bare Mo(110), surface Mo atom (bonded to 10 Mo, and to Br of the adsorbate; level with the adsorbate-free surface's top heavy atom; one of 6 alike) beside intact adsorbed TiBr4, coverage 0.89 per nm²; RPBE ΔSCF on r2SCAN+rVV10 geometries (remark: its lab check passed, but had no case like this; partly dissociated, with a bond stretched by over 18%; at best metastable, as a reacted form is lower); Mo 3d5/2 BE (vs. E_F, one-point calibration to experiment) 227.67 eV; XPS chemical shift of Mo 3d5/2 from the substrate component -0.22 eV
clean Ge(100)-p(2×2) with buckled dimers, Mo atom (in MoO2; bonded to 2 O, and to 2 Ge of the surface) of the adsorbed product of the step MoO2Cl* → MoO2* + Cl* (earlier: MoO2Cl2 dissociates at its bond to Cl), coverage 0.78 × 10¹⁴ cm⁻²; HSE06 ΔSCF on r2SCAN+rVV10 geometries (remark: its lab check passed, but had no case like this; its calibration, in a metal, may not carry over; the product may have lower forms; less sure, as electrons probably drifted into a level that the hole pulls down; less sure for a transition metal in a compound); binding energy E_b of the molybdenum 3d5/2 level with respect to the vacuum level of the surface without adsorbates (calibrated to one measured line) 233.91 eV
half-monolayer (2×1) phase of O in triply coordinated sites on W(110), Mo atom (in ClMoO2; bonded to 2 O and Cl, and to 2 W of the surface) of reacted MoO2Cl2 (split into ClMoO2 (on W) and Cl (on W)), coverage 0.88 × 10¹⁴ cm⁻²; r2SCAN ΔSCF on r2SCAN+rVV10 geometries (remark: its lab check passed, but had no case like this; its calibration, in a metal, may not carry over; other products may be lower; less sure for a transition metal in a compound); Mo 3d5/2 BE (vs. E_F, one-point calibration to experiment) 229.01 eV
amorphous SiO2 between Mo(110) electrodes with 1.8 more O per nm², Mo atom (bonded to 1 C at 1.96 Å, 1 O at 2.22 Å and 6 Mo at 2.58 to 3.31 Å; bonded to the added C; in the electrode's outer plane) at interstitial C (0.3 Å outside the electrode's outer plane) in a stack; PBEsol ΔSCF on r2SCAN geometries (remark: atoms' shifts narrowly missed their lab check; one small model of the interface; the stack has a lower, rebuilt form); Fermi-level-referenced Mo 3d5/2 binding energy (calibrated with one measured line) 228.12 eV; Mo 3d XPS chemical shift from the mean line of the electrode interior in the defect-free stack -0.01 eV; initial-state (IS) core-level shift ΔE_IS of Mo 3d, with the mean binding energy inside the electrode of the defect-free system taken as zero 0.06 eV; ΔE_B(Mo 3d), final-state component, with zero at the mean line inside the electrode of the defect-free stack -0.07 eV
diamond(111), with one H on each top C atom, Mo atom (in ClMoO2; bonded to 2 O and Cl, and to C of the surface) of the adsorbed product of the step C-H* + MoO2Cl2 → C-MoO2Cl* + HCl, coverage 1.14 per nm²; PBEsol ΔSCF on r2SCAN+rVV10 geometries (remark: its lab check passed, but had no case like this; its calibration, in a metal, may not carry over; the product may have lower forms; less sure, as electrons probably drifted into a level that the hole pulls down; functionals disagree widely; less sure for a transition metal in a compound); binding energy E_b of the molybdenum 3d5/2 level with respect to the vacuum level of the surface without adsorbates (calibrated to one measured line) 235.14 eV
bare Si(100), with buckled dimers (p(2×2)), Mo atom (in Cl3Mo; bonded to 3 Cl, and to 3 Si of the surface) of reacted MoCl5 (split into Cl3Mo (on Si) and 2 × Cl (on Si)), coverage 0.85 per nm²; HSE06 ΔSCF on r2SCAN+rVV10 geometries (remark: its lab check passed, but had no case like this; its calibration, in a metal, may not carry over; other products may be lower; about the mean of a spin-split line; less sure for a transition metal in a compound); binding energy E_b of the molybdenum 3d5/2 level with respect to the vacuum level of the surface without adsorbates (calibrated to one measured line) 233.57 eV
clean (110)-oriented GaAs surface, Mo atom (bonded to 6 F, and to As of the surface) of intact adsorbed MoF6, coverage 0.74 × 10¹⁴ cm⁻²; r2SCAN ΔSCF on r2SCAN+rVV10 geometries (remark: its lab check passed, but had no case like this; its calibration, in a metal, may not carry over; less sure, as electrons probably drifted into a level that the hole pulls down; functionals disagree widely; less sure for a transition metal in a compound); binding energy E_b of the molybdenum 3d5/2 level with respect to the vacuum level of the surface without adsorbates (calibrated to one measured line) 237.63 eV
fluorinated monoclinic HfO2(001), with 7.6 bridging F per nm², Mo atom (bonded to 6 F, and to O of the surface) of intact adsorbed MoF6, coverage 0.95 per nm²; HSE06 ΔSCF on r2SCAN+rVV10 geometries (remark: its lab check passed, but had no case like this; one of several forms of this termination; the surface is metastable, as it has a lower form; partly dissociated, with a bond stretched by over 18%; its calibration, in a metal, may not carry over; at best metastable, as a reacted form is lower; less sure, as electrons probably drifted into a level that the hole pulls down; functionals disagree widely; less sure for a transition metal in a compound); binding energy E_b of the molybdenum 3d5/2 level with respect to the vacuum level of the surface without adsorbates (calibrated to one measured line) 242.34 eV